crystal & case & functional & remark & log10 θ_mol,eq (fractional, non-reactive) at 250 °C \\
\hline
amorphous SiO2 with 4.1 OH per nm² & (ethylcyclopentadienyl)(pyrrolyl)ruthenium adsorbed on a full inhibitor layer of acetic acid (bound by AcOH + OH* → C2H3O2* + H2O; 3.4 per nm²), 1.45 nm² cell, gas at 10 Pa & transition-state theory on HSE06-D3(BJ)//r²SCAN+rVV10 & not checked against measurements; one patch of a glass that a learned potential made; the slab has a lower form; with estimated vibrations & -7.5 \\
bare Cu(111) & HfI4 adsorbed on a full inhibitor layer of pyridine (bound by pyridine → C5H4N* + ½ H2; 4.7 per nm²), less one molecule per cell,, 1.48 nm² cell, gas at 10 Pa & transition-state theory on optB88-vdW//r²SCAN+rVV10 & not checked against measurements; the inhibitors move aside, over an unknown barrier; with estimated vibrations & -3.2 \\
clean tungsten (110) surface & bis(ethylbenzene)molybdenum adsorbed, A = 1.13 nm², P = 10 Pa & transition-state theory on r²SCAN+rVV10 & a lower, reacted state exists; a structure isn't fully relaxed; crowded by its periodic images; the adsorbed molecule has a nearly broken bond & 0.0 \\
a-HfO2 slab with 6.7 surface OH per nm² & trichloro(cyclopentadienyl)hafnium adsorbed on a full inhibitor layer of bis(dimethylamino)dimethylsilane (bound by SiMe2(NMe2)2 + H* → SiC4H12N* + C2H7N; 1.7 per nm²), less one molecule per cell,, A = 1.19 nm², P = 10 Pa & transition-state theory on optB88-vdW//r²SCAN+rVV10 & not checked against measurements; one patch of a glass that a learned potential made; with estimated vibrations & -3.8 \\
a-Si3N4 with an areal density of 4.3 per nm² for NH2 and 4.3 per nm² for NH & RuO4 adsorbed on a full inhibitor layer of trichloro(propyl)silane (bound by Si(nPr)Cl3 + H* → SiC3H7Cl2* + HCl; 2.6 per nm²), A = 1.16 nm², P = 10 Pa & transition-state theory on optB88-vdW//r²SCAN+rVV10 & not checked against measurements; one patch of a glass that a learned potential made; the slab has a lower form; with estimated vibrations & -7.1 \\
clean TiN(100) & tetrakis(dimethylamido)zirconium adsorbed on a full inhibitor layer of butanethiol (bound by BuSH → C4H9S* + ½ H2; 5.6 per nm²), A = 1.78 nm², P = 10 Pa & transition-state theory on optB88-vdW//r²SCAN+rVV10 & not checked against measurements; the reference layer relaxed to a lower form; with estimated vibrations & -8.7 \\
bare Mo(110) & bis(tert-butylimido)bis(dimethylamido)molybdenum adsorbed on a full inhibitor layer of trimethoxy(propyl)silane (bound by Si(nPr)(OMe)3 → SiC5H13O2* + CH2O* + ½ H2; 2.0 per nm²), less one molecule per cell,, 1.54 nm² cell, gas at 10 Pa & transition-state theory on optB88-vdW//r²SCAN+rVV10 & not checked against measurements; it binds more strongly between the inhibitors; rates may be too high at low temperature; with estimated vibrations & -2.8 \\
H-passivated Si(100)-2×1 with each dimer atom bonded to one H & GeH4 adsorbed, A = 1.18 nm², P = 10 Pa & transition-state theory on optB88-vdW//r²SCAN+rVV10 & not checked against measurements & -8.2 \\
AlN(0001) with every outermost Al atom capped, 75% by NH2 and 25% by NH3 & butylphosphonic acid adsorbed, A = 1.00 nm², P = 10 Pa & transition-state theory on optB88-vdW//r²SCAN+rVV10 & not checked against measurements; the polar slab has an unscreened field & -6.2 \\
clean ruthenium (0001) surface & Hf(NO3)4 adsorbed on a full inhibitor layer of (dimethylamino)trimethylsilane (bound by SiMe3(NMe2) → SiC5H14N* + ½ H2; 1.9 per nm²), less one molecule per cell,, A = 1.57 nm², P = 10 Pa & transition-state theory on r²SCAN+rVV10 & not checked against measurements; with estimated vibrations & 0.0 \\